Calculated properties

## Te6 Ti3 Tl1 [P-3m1]
r²SCAN results
E_form: -0.8 eV atom⁻¹

## (10-12)-oriented Co3 Fe2 Mn1 surface [P-3m1]
r²SCAN results
specific surface energy: 2.7 J m⁻²

## rhombohedral antimony(III) telluride [R-3m]
HSE results
remark: without spin-orbit coupling
calculated Eg: 0.4 eV
experimental value: band gap = 0.3 eV (300 K)

## Mg3HgTe4 [P-43m], temperature: 300
Boltzmann equation in PBEsol results
average phonon thermal conductivity at room temperature from Boltzmann transport with the PBEsol functional: 2.20 W/(m·K)
lattice thermal conductivity along the least conductive direction at room temperature (BTE, PBEsol): 2.20 W/(m·K)
κL,max/κL,min at room temperature from the PBEsol phonon BTE: 1.00
mean frequency-normalised phonon broadening at room temperature from Boltzmann transport with the PBEsol functional: 2.04 %
ratio of off-diagonal to total phonon thermal conductivity at room temperature in a PBEsol BTE calculation: 3.89 %

## (100)-oriented Ca1 In4 Ni1 surface [Cmcm], treated as non-magnetic
r2SCAN+rVV10 results
specific surface energy: 1.0 J m⁻²

## Cs1 Pt2 Te3 [R-3m]
r2SCAN+rVV10 results
mass per unit volume: 7.72 g/cm3
ΔE vs. competing phases: -35 meV per atom
cohesive energy per atom: 4.10 eV atom⁻¹

## PdTi3Se6 [R-3]
r2SCAN+rVV10 results
shear modulus G: 35 GPa
elastic modulus: 88 GPa

## Al1 La2 Te1 [Cmcm]
r²SCAN results
shear modulus G: 29 GPa
elastic modulus: 74 GPa

## cassiterite (stannic oxide)
HSE06 with spin-orbit coupling, on the junction's k-mesh results
calculated band gap of the junction material with spin-orbit coupling: 2.84 eV

## bismuth(III) oxide (Bi2O3) [P-421c], (110) surface plane
r²SCAN results
specific surface energy: 0.4 J m⁻²

## Au1 N1 Sr2 [Cmcm]
r²SCAN results
shear modulus G: 25 GPa
elastic modulus: 64 GPa

## K4BeAs2 [R-3m]
HSE06+D3 results
calculated Eg: 1.8 eV

## Co1 Pd2 Th3 [P21/m]
r²SCAN results
mean interband contribution to Im ε between 800 and 2500 nm: 53.2
volume-normalized absorption cross-section of a small spherical particle in water, averaged over λ = 700–1350 nm: 4.1 μm² per μm³
volume-normalized absorption cross-section of a small spherical particle in water, averaged over λ = 400–700 nm: 15.6 μm² per μm³

## (132)-oriented Mo4 Ta1 surface [I4/m]
r²SCAN results
work function: 4.0 eV

## ordered Sr0.5Ca0.5Cl2 [I41/a]
r2SCAN+rVV10 results
total magnetic moment per atom: 0.0 μB/atom

## Mg2 Ru1 Sn1 [P63/mmc]
r²SCAN results
shear modulus G: 38 GPa
elastic modulus: 101 GPa

## Sr2SiS4 [P21], temperature: 600, bands: hse06, carriers: holes, doping: 19
perturbation theory (r2SCAN) results
optical dielectric constant (AMSET input): 4.4

## Nb1 Ru6 Sc5 [Immm]
anisotropic Eliashberg theory in r2SCAN results
anisotropic Migdal–Eliashberg critical temperature Tc (r²SCAN, SOC-corrected where applicable): 0.0 K

## (110)-oriented Al1 Ba1 Nd1 O4 surface [I4mm]
r²SCAN results
remark: may be polar
specific surface energy: 2.5 J m⁻²

## Ca1 O2 V1 [Fd-3m], temperature: 300
Boltzmann equation in r2SCAN+U results
mode-averaged phonon linewidth normalized by frequency at room temperature in r2SCAN with a Hubbard U correction: 0.7 %

## Nb1 O6 Te1 Tl1 [Ima2]
r²SCAN results
shear modulus G: 74 GPa
elastic modulus: 181 GPa

## As1 Ge1 Ir1 [P21/c]
r²SCAN results
E_form: -0.4 eV atom⁻¹

## B2 C1 Co2 Y1 [I4/mmm]
r²SCAN results
volume: 11 Å^3/atom

## Tl3BiTe [P21/m]
r²SCAN results
bulk modulus K: 19 GPa